Calculated properties

Within PBE, orthorhombic Co3Ag3Ga2 (Pmmm) is found to have an electronic DOS in a window of about ±0.2 eV centered on the Fermi energy of 0.821 states/eV per atom, a spin polarization near the Fermi level of -50.55 % and a maximum atom-resolved spin moment of 1.606 μ_B.

Within PBE, B2 AgLa (+2% (001) biaxial strain, out-of-plane dimension fixed) is found to have a mean nearest-neighbour distance of 3.362 Å, a smallest first-neighbour distance of lanthanum of 3.362 Å and a d_max from La to its first coordination shell of 3.362 Å.

ZnO (F-43m) was studied in GW (G0W0@PBE), where its calculated lowest direct bandgap equals 1.892 eV. In experiments on it, the band gap is 3.27 eV (zinc blende).

Within HSE06, ScAlN2 (P3m1) (-1.5% biaxial strain in the (0001) plane) is found to have a calculated E_gap of 4.37 eV.